Computed values

Calculations on YLiB$_{4}$ [Cmmm, orthorhombic] with PBE yield a net magnetic moment of 0.00 μB per atom.